Simulation summary

DD-r2SCAN run on beta-silicon nitride, germanium incorporated on the silicon sublattice neighboring a hydrogen interstitial defect, minimum-energy configuration at every charge state (remark: not checked against measurements) finished: ΔV_rel (q = -1, E_F = E_V) = 5.7 Å^3, relaxation volume of the defect with charge -1, electron chemical potential at the CBM = 3.5 Å^3, slope of defect formation energy vs. (001) biaxial tensile strain, charge state -1, Fermi level at VBM = -250 meV/%, rate of change of the formation energy with uniaxial-stress tensile strain along [100], q = -1, Fermi energy at the valence band edge, lowest value over orientations = -163 meV/%, max. dE_f/dε over orientations (uniaxial stress ∥ [100], tensile ε > 0, q = -1, E_F = E_VBM) = 8 meV/%
LAK on r2SCAN geometries run on amorphous InGaZnO4 with a low mass density of 5.53 g cm⁻³, Zn atom (bonded to 5 O; 3.37 Å from the defect) at interstitial H (charge -1; as H on metal; nearest metals In at 1.8 Å, In at 2.0 Å, In at 3.3 Å, Zn at 3.4 Å and Ga at 3.4 Å) (remark: such values missed their lab check; a learned potential made the glass; usually not the lowest form at this charge) finished: ⁶⁷Zn C_Q = -11.0 MHz
transition-state theory on r2SCAN+rVV10 with PBEsol's prefactor run on a single Ru adatom at an A step (with a square microfacet) of Rh(111) (remark: this method missed its lab check on barriers; functionals disagree on its spin; the slab's magnetism may be an artefact) finished: k_edge per path for hopping along the step foot (T = 25 °C) = 23 s⁻¹, k_edge per path for hopping along the step foot (T = 100 °C) = 4500 s⁻¹, k_edge per path for hopping along the step foot (T = 250 °C) = 1.8e+06 s⁻¹, k_edge per path for hopping along the step foot (T = 400 °C) = 5.2e+07 s⁻¹
PBEsol on HSE06 geometries run on quartz (silica) (space group P3_221, no. 154), tin incorporated on the silicon sublattice neighboring a missing oxygen atom, q = +1, S = 1/2, approximately C1 symmetry (remark: this charge is never the stable one) finished: summed spin population Σρ(O) = 0.41 electrons, summed spin population Σρ(Si) = 0.02 electrons, summed spin population Σρ(Sn) = 0.57 electrons
ωB97X-D3(BJ) run on gaseous ZrCl2Br⁺, singlet, cation of: bromodichlorozirconium finished: distance between the central Zr atom and a coordinating Cl atom = 2.250 angstrom, Zr–Br separation = 2.389 angstrom, bond angle ∠(Br–Zr–Cl) = 110 °, bond angle ∠(Cl–Zr–Cl) = 110 °
r2SCAN on PBEsol geometries run on Ru (space group P63/mmc), interstitial O at the prismatic ⟨a⟩ edge dislocation, Burgers vector 1/3⟨11-20⟩, line along [0001], glide plane (1-100), one defect per 8.5 Å of line (remark: this method missed its lab check in other metals) finished: binding energy to the dislocation (positive = attractive) = 2.45 eV
r2SCAN+rVV10 run on adsorbate-free m-HfO2(-111), etch step Cl2(g) → Cl (on 1 Hf and 1 O) + Cl (on 1 Hf) (Cl2 breaking its Cl-Cl bond), surface unit cell of 1.31 nm² (remark: not checked against measurements; a higher saddle may lie on the way; the saddle covers only a later part of the step; the saddle covers only part of the step) finished: activation energy of the reverse reaction = 0.43 eV
HSE06 run on wurtzite aluminum nitride, arsenic incorporated on the aluminum sublattice, charge +1, spin 1/2, about Cs symmetry, nucleus: Al with 4 N at 1.87 to 1.89 Å, 1.88 Å from the atom with the most spin, mean of 2 alike (remark: this charge is never the stable one) finished: quadrupole coupling constant C_Q(²⁷Al) = -2.88 MHz, asymmetry parameter η = 0.58, spin-up minus spin-down electron count in the atom's Voronoi cell = 0.005 electrons, s contribution to the site's PAW-sphere spin magnetisation = -0.001 electrons, atomic d spin population ρ_d (PAW sphere) = 0.002 electrons
LC-ωPBE-D3(BJ)/SMD//B3LYP-D4 run on aqueous oxidation of the Si-Si bond of SiH(OSiH3)2-SiH3 (a cluster model of silicon's native oxide) by HO2⁻, extra explicit H2O: 3, etchant: 1 mol/L, reaction type: multistep oxidation (remark: this method missed its lab check; the change with temperature is unreliable) finished: base-10 logarithm of the per-bond Eyring rate in s⁻¹ at 80 °C and an etchant concentration of 1 mol L⁻¹ = 3.9
r2SCAN+rVV10//rev-vdW-DF2 run on reaction Mo(PhEt)2* + O* → Mo(PhEt)* + cyclo[C(CH2CH3)(O)CHCHCHCHCH]* on Mo(110), PhEt: ethylbenzene (remark: this method puts whole depositions too far uphill) finished: surface reaction energy ΔE, each adsorbate in its own cell = -1.68 eV
r2SCAN ΔSCF on r2SCAN+rVV10 geometries run on bare Si(100) in the p(2×2) buckled-dimer reconstruction, Ga atom (in C4H10Ga; bonded to 2 C, and to Si of the surface) of reacted GaEt3 (split into C4H10Ga (on Si) and C2H5 (on Si)), 0.85 nm⁻² coverage (remark: its lab check passed, but had no case like this; its calibration, in a metal, may not carry over; other products may be lower) finished: Ga 2p3/2 binding energy (referenced to the vacuum level of the adsorbate-free surface, calibrated to one measured line) = 1121.85 eV
optB88-vdW//r2SCAN+rVV10 run on clean (110) facet of W, reaction Hf(NEtMe)4 → Hf(NEtMe)3* + NEtMe* (Hf(NEtMe)4 = tetrakis(ethylmethylamido)hafnium) at a full inhibitor layer of butanal (bound by butanal → C4H7O* + ½ H2; 4.0 per nm²), 1.48 nm² surface unit cell (remark: not checked against measurements; from a constrained structure, not a true saddle; the inhibitors move aside, over an unknown barrier) finished: ΔE‡ relative to the separated reactants = 3.34 eV, transition-state energy relative to the adsorbed state = 4.27 eV, shift of the transition-state energy by the inhibitor, inhibited less uninhibited surface, each at its best site = 6.03 eV